Formula	Space group	Method	ΔE$_f$ [eV atom⁻¹]
ordered Sn$_{0.5}$Si$_{0.125}$Ge$_{0.375}$	P3m1	HSE06	0.07